Compound, Space group, Case, Theory, Remark, Result
the gas-phase silylation HfI4 + Si2Cl6 → Hf(SiCl3)I3 + SiCl3I, -, -, r²SCAN-D4//ωB97X-D3(BJ), not checked against measurements, "activation enthalpy at 298 K (from separated reactants, singlet path) 202.6 kJ/mol"
"HfO2(-111) (monoclinic, hydroxylated, 2.3 terminal OH nm⁻² + 2.3 bridging OH nm⁻²)", -, "surface Hf atom (bonded to 6 O, and to O of the adsorbate; 1.7 Å below the adsorbate-free surface's top heavy atom) beside the adsorbed product of the step O-H* + O-Hf(OtBu)3* → (O)2Hf(OtBu)2* + tBuOH (earlier: Hf(OtBu)4 binds at O-H and loses OtBu as tBuOH), adsorbed at a surface density of 0.76 × 10¹⁴ per cm²", PBEsol ΔSCF on r²SCAN+rVV10 geometries, "its lab check passed, but had no case like this; the product may have lower forms; less sure for a transition metal in a compound", core-level Hf 4f7/2 binding-energy shift (relative to the substrate's own line) 0.23 eV
diamond cubic Si, Fd-3m, "Bi on Si's site next to S on Si's site, charge 0, spin 1/2, about Cs symmetry, nucleus: Si with 4 Si at 2.35 to 2.37 Å, 3.73 Å from the atom with the most spin, mean of 2 alike", PBEsol on HSE06 geometries, probably depends on the cell's size; the isotropic part lacks core polarization, isotropic ²⁹Si hyperfine coupling a -15.3 MHz; axial ²⁹Si hyperfine coupling b (A∥ = a + 2b) -0.73 MHz
ordered Si0.5Ge0.5, "F-43m, #216", "Si primary knock-on atom (PKA), single 61.6 eV recoil along [-1 0.15 0.55] in a 144-atom cell at 0 K, 4-fold Ge coordination, launched 46° from the vector to a bonded neighbour, initial line of flight passing 1.1 Å from the Ge atom 4.5 Å ahead", r²SCAN molecular dynamics, "may depend on the cell's size, as an interstitial ended nearer an image of its vacancy", "number of vacant Ge sites left 1; number of vacant Si sites left 0.00; number of atoms left out of place (interstitial, shifted or on another element's site) 3; number of atoms that took a like atom's site 1; final distance of the struck atom from its site 0.4 Å"
monoclinic O2Zr, -, "Zr-site vanadium, M_tot = 1 μ_B at q = 0, M_tot = 2 μ_B at q = -1", DFT (r2SCAN), "the host also self-traps holes; such barriers missed their lab check, and real ones can be far lower", Marcus capture barrier (hole capture at charge -1) 0.31 eV
"thermal ALD sequence of Ni(CH2CHCH2)2 followed by Al(CH3CH(CH2)CH3)3 for NiAl growth on (100)-oriented, Al-terminated NiAl", -, "doses: 10 Pa for 2 s then 100 Pa for 10 s, with 5 s purges", a mean-field microkinetic model on optB88-vdW//rev-vdW-DF2 (worse than guessing on published processes), "this model missed its lab check; growth from the precursor alone may be false; the model has no sink for the precursor's carbon, so any that stays limits growth; no growth of NiAl, with solid C favoured; that may be false, as this functional puts deposition too far uphill; the co-reactant alone keeps depositing its own metal", net Al growth per cycle (400 °C) 0.00 atoms/nm²; net Ni growth per cycle (400 °C) 0.00 atoms/nm²
amorphous In-Ga-O with In:Ga = 1:2, -, "O atom (bonded to 1 In and 2 Ga; to 2 In and 2 Ga without the defect; 3.74 Å from the defect) at an O vacancy (charge 0; the missing O was bonded to 2 In and 1 Ga; nearest metals In at 1.8 Å, Ga at 1.8 Å, In at 2.5 Å, Ga at 3.6 Å and Ga at 3.6 Å)", DFT (r2SCAN), not checked against measurements; a learned potential made the glass; with the core hole its sign may differ, initial-state O 1s binding-energy shift (relative to its element's mean in the defect-free film) -0.70 eV; initial-state O 1s binding-energy shift (relative to the same atom without the defect) -0.28 eV
HBr adsorbed on the clean IrO2(110) surface, -, "coverage 0.83 per nm², reacted: split into Br (on Ir) and H (on O), 1 Br-H bond opened", rev-vdW-DF2, the thin slab distorts, shortest bond from adsorbate Br to surface Ir 2.45 Å
wurtzite AlN, -, "C–Be defect pair (C_N–Be_Al), charge -1, spin 1/2, about C3v symmetry, nucleus: Be with 3 N at 1.77 Å, part of the defect, 2.2 Å from the atom with the most spin", DD-PBE0 on HSE06 geometries, -, isotropic ⁹Be hyperfine coupling a -2.22 MHz; axial ⁹Be hyperfine coupling b (A∥ = a + 2b) -2.23 MHz; quadrupole coupling eQVzz/h of ⁹Be 1.35 MHz; net spin on the atom (in its Voronoi cell) 0.093 electrons
"In-Ga-Zn oxide (amorphous, 1:3:2 metal atomic ratio)", -, "Ga atom (with a share of the trapped electrons; neighbours O at 1.89, 1.89 and 1.91 Å; nearest metal Ga at 2.38 Å; 1.74 Å from the defect) at an O vacancy holding one H (charge -1; as H on metal; the missing O was bonded to 2 Ga and 1 Zn; nearest metals Ga at 1.5 Å, Ga at 1.7 Å, Zn at 2.3 Å, Ga at 3.2 Å and Ga at 3.3 Å)", DFT (r2SCAN), "not checked against measurements; a learned potential made the glass; metals trap two of the electrons, and in HSE06 such forms are almost never as stable as charge +1; without the cell's charged background, about 0.2 eV higher per unit of positive charge; with the core hole its sign may differ", initial-state Ga 1s binding-energy shift (relative to its element's mean in the defect-free film) -0.07 eV; initial-state Ga 1s binding-energy shift (relative to the same atom without the defect) -0.10 eV
"aqueous cleavage of the Si-Si bond of Si(OH)-Si at a corner of a ten-atom cage cut from silicon and capped with H, as on a (111) face (a cluster model of silicon) by water (helped by H3PO4)", -, "plus 3 explicit H2O, etchant conc. 1 M, proceeding associatively", PBE0-D3(BJ)/SMD//B3LYP-D4, this method missed its lab check, "Gibbs energy barrier at 25 °C (largest rise from the reactants or any minimum reached first) 98.6 kJ/mol; log10 of the Eyring rate per bond in s⁻¹ (25 °C, 1 mol/L of etchant) -4.5"
bare tungsten (110) substrate, -, "band of the scissor of CH2 bonded to C and S (one mode per cell) at the reacting site after the step EtSH → SEt* + H* (EtSH dissociates at a bond to H), 1.1 nm² surface cell", DFT-PBEsol, not checked against measurements; the product may have lower forms, "infrared intensity (per cell, field normal to the surface) 1.2 km/mol"
amorphous In-Zn oxide (In:Zn = 1:2), -, "O atom (bonded to 2 In and 2 Zn at 1.90 to 2.31 Å), defect-free, quenched sample 6", DFT (r2SCAN), such values missed their lab check; a learned potential made the glass, quadrupole coupling C_Q of ¹⁷O -2.13 MHz; field-gradient asymmetry η 0.29
"ZnEt2 adsorbed on GaN(0001), with three F for every four top Ga atoms", -, "coverage 0.95 × 10¹⁴ cm⁻², molecular state", ωB97M-V//r²SCAN+rVV10, "not checked against measurements; the slab has an unscreened polarization field; at best metastable, as a reacted form is lower in r2SCAN+rVV10; a bond of the surface opens", adsorption energy (negative if bound) -2.34 eV
cubic In2O3, -, "Ti–N defect pair (Ti_In–N_O), charge +1, spin 1/2, on the In site with 6 O at a mean 2.19 Å, about C1 symmetry, nucleus: In with 5 O at 2.09 to 2.20 Å and 1 N at 2.50 Å, 2.5 Å from the atom with the most spin", DD-PBE0 on HSE06 geometries, this charge is never the stable one; the isotropic part lacks core polarization, isotropic ¹¹⁵In hyperfine coupling a -200 MHz; axial ¹¹⁵In hyperfine coupling b (A∥ = a + 2b) 10.9 MHz
amorphous Ga-Zn-O with Ga:Zn = 5:1, -, "O atom (bonded to 2 Ga and 1 Zn; 3.12 Å from the defect) at interstitial H (charge -1; as H on metal; nearest metals Ga at 1.5 Å, Zn at 2.2 Å, Ga at 2.7 Å, Ga at 3.0 Å and Ga at 3.3 Å)", LAK on r²SCAN geometries, such values missed their lab check; a learned potential made the glass; usually not the lowest form at this charge; includes a lasting rearrangement of the glass, quadrupole coupling C_Q of ¹⁷O 4.38 MHz
α-Al2O3, R-3c, "As on O's site, in the growth that favours it most, with chemical potentials relative to the elements of 0 eV for As and -4.68 eV for O", r²SCAN with HSE06 band edges, an unsure finite-size correction; not checked against measurements, formation energy with Fermi level at valence band top (charge +6) -7.25 eV; formation energy with Fermi level at valence band top (charge +4) -5.91 eV
"In-Ga-Zn oxide (amorphous, 2:1:3 metal atomic ratio)", -, "H atom (neighbours Ga at 1.61 Å (which has 3 O), In at 2.07 Å (4 O); nearest O at 2.63 and 2.65 Å) at interstitial H (charge -1; as H on metal; nearest metals Ga at 1.6 Å, In at 2.1 Å, In at 2.9 Å, Zn at 3.4 Å and Ga at 3.7 Å)", DFT (r2SCAN), "such values missed their lab check, which had only other elements; a learned potential made the glass; usually not the lowest form at this charge; includes a lasting rearrangement of the glass", quadrupole coupling C_Q of ²H 0.070 MHz; field-gradient asymmetry η 0.23
cubic BAs, F-43m, "Cu on B's site, net spin 2 μB at charge 0 and 1 μB at charge -1", HSE06 + one-dimensional multiphonon theory, "the spin is unsure; the carrier changes its orbital on the way; from an extrapolated curve; other routes probably dominate; such values missed their lab check badly, and real capture can be far faster", direct multiphonon capture cross-section at 300 K (hole capture at charge -1) 2.6e-16 cm²; direct multiphonon capture cross-section at 150 K (hole capture at charge -1) 2.9e-17 cm²; direct multiphonon capture cross-section at 450 K (hole capture at charge -1) 1.1e-15 cm²; direct multiphonon capture coefficient at 300 K (hole capture at charge -1) 4.3e-09 cm³/s; activation energy of the capture cross-section near 300 K (hole capture at charge -1) 0.09 eV
unsupported ultrathin film of rutile-phase GeO2 (P42/mnm) consisting of 6 cation planes parallel to (110), -, "2×1 supercell, non-passivated, 2 Sc_Ge and 1 V_O in each 36 Å² cell, dopants placed in the outermost cation layer", r²SCAN+rVV10, this method missed its lab check, segregation energy from the film's middle (negative if favorable) -1.435 eV per Sc
cleavage of the Si–Ge bond by aqueous OH⁻ in the SiF3-Ge(SiH3)3 cluster model of SiGe, -, "plus 3 explicit H2O, etchant conc. 1 M, proceeding associatively", ωB97M-V/SMD//B3LYP-D4, "this method missed its lab check; the change with temperature is unreliable; rough, as its top isn't a saddle; ωB97M-V's barriers for Ge and SiGe are far above those from measured etch rates", "Gibbs energy barrier at 80 °C (largest rise from the reactants or any minimum reached first) 43.8 kJ/mol; log10 of the Eyring rate per bond in s⁻¹ (80 °C, 1 mol/L of etchant) 6.4"
AlO adsorbed on Al/Ru-terminated RuAl(110), -, -, r²SCAN+rVV10//rev-vdW-DF2, the same calculation in rev-vdW-DF2 missed its lab check; the slab's lower magnetic state isn't used, "formation energy (against Al(s), H2O(g) and H2(g)) -1.47 eV"
β-N4Si3, "P63/m, #176", "Ti–Al defect pair (Ti_Si–Al_Si), charge 0, spin 1/2, about C1 symmetry, nucleus: Si with 4 N at 1.73 to 1.74 Å, 3.34 Å from the atom with the most spin", hybrid DFT (HSE06), the isotropic part lacks core polarization, principal ²⁹Si hyperfine value (smallest in size) 4.26 MHz; principal ²⁹Si hyperfine value (middle in size) 5.71 MHz; principal ²⁹Si hyperfine value (largest in size) 5.93 MHz
"In-Ga-Zn oxide (amorphous, 1:3:6 metal atomic ratio)", -, "O atom (bonded to 1 In and 2 Ga; 2.63 Å from the defect) at interstitial H (charge -1; as a hydroxyl; nearest metals Zn at 2.3 Å, Zn at 2.5 Å, Ga at 2.6 Å, Ga at 2.6 Å and Zn at 2.7 Å)", HSE06 on r²SCAN geometries, "such values missed their lab check; a learned potential made the glass; it may ionize in a larger cell; metals trap two of the electrons, and in HSE06 such forms are almost never as stable as charge +1", quadrupole coupling C_Q of ¹⁷O 5.32 MHz
adsorbate-free Au(111) surface, -, "ordered monolayer of the carboxylic acid C13H23F3O2 (R-COOH → RCOO* + ½ H2, R = 12,12,12-trifluorododecyl), areal density 3.92 nm⁻², 2-molecule supercell", optB88-vdW on rev-vdW-DF2 geometries, not checked against measurements; without the herringbone reconstruction, "reaction energy per molecule (from the uncoated surface and the gas, negative if favourable) -1.15 eV"
an O vacancy near the interface of Al-doped HfO2/SiO2 on Si(001), -, "2.3 Å into the amorphous SiO2 from interface 2, the first interface of SiO2 with HfO2, total charge 0, reaction: Si-Si + H2 → Si-H + H-Si", r²SCAN+rVV10, one path at one site in one model; not checked against measurements, forward barrier 1.82 eV; reverse barrier 2.74 eV; reaction energy (final less initial state) -0.92 eV
amorphous Ga-Zn-O with Ga:Zn = 1:2, -, "Ga atom (bonded to 4 O at 1.83 to 1.87 Å), defect-free quenched configuration #3", DFT (r2SCAN), "such values missed their lab check; a learned potential made the glass; the sign means little, as η is near 1", quadrupole coupling C_Q of ⁷¹Ga 9.6 MHz; field-gradient asymmetry η 0.99
amorphous InGaZnO4, -, "In atom (neighbours O at 2.09, 2.12, 2.14 and 2.20 Å; nearest metal Zn at 3.14 Å; 1.98 Å from the defect) at an O vacancy holding one H (charge 0; as H on metal; the missing O was bonded to 2 In and 1 Zn; nearest metals In at 2.0 Å, In at 2.0 Å, Zn at 2.2 Å, Ga at 2.9 Å and Ga at 3.0 Å)", HSE06 on r²SCAN geometries, a learned potential made the glass; it may ionize in a larger cell; this form is never the stable one in HSE06, net s spin on the atom (in its PAW sphere) 0.051 electrons; net p spin on the atom (in its PAW sphere) 0.032 electrons; net d spin on the atom (in its PAW sphere) 0.013 electrons
N2 adsorbed on α-cristobalite SiO2(101) with 4.9 F per nm², -, "coverage 0.61 per nm², intact", r²SCAN+rVV10, -, net Bader charge on the adsorbate 0.00 e; vacuum level shift on adsorption -0.02 eV
zincblende InP, "F-43m, #216", "vacancy–Si defect pair (V_In–Si_In), charge -2, atom: P with 1 Si at 2.23 Å and 2 In at 2.58 Å, 2.2 Å from the defect", HSE06 ΔSCF on r²SCAN geometries, "such values missed their lab check, which had only other elements; one k-point can split like atoms by about 0.3 eV", core-level P 2p binding-energy shift (relative to the perfect crystal) -0.62 eV
reaction cyclo[C(CH3)(NCH3)N(CH3)SiH2]* → SiH2N(C(CH3)(NCH3))(CH3)* on Ni/Si-terminated NiSi(010) (axes b < a < c), -, -, harmonic transition-state theory on optB88-vdW//rev-vdW-DF2, "the same calculation in rev-vdW-DF2 missed its lab check on barriers; the barrier may be far too high, as the path may not begin at the reactant's lowest pose; the path may not begin at the reactant's pose", log10 of the backward rate constant in s⁻¹ (300 °C) 1.7
"H-adsorbed Mo(100) (θ = 5.1 H/nm², initially adsorbate-free surface)", -, "removal of one surface atom as Mo(g), 0.79 nm² supercell", r²SCAN+rVV10, "not checked against measurements; a rebuilt layer, which a real surface needn't reach; an upper bound; r2SCAN+rVV10's magnetism here may be an artefact", "removal energy (at the easiest site found, with any ligands taken from the surface) 6.47 eV"